DFT results

Ti3Ir2Ga3 in P-62m, neutral Ga-on-Ti antisite, 24-atom cell, from the pure elements / hybrid DFT (HSE06) (remark: doubtful: it includes the strain energy of another functional's geometry) / ΔEf 1.5 eV
Li5CuO4 in C2/m, monoclinic, neutral Cu-site vacancy (V_Cu), 40-atom supercell, elemental reference states / vdW-DF-cx (remark: doubtful: it includes the strain energy of another functional's geometry) / ΔEf 5.4 eV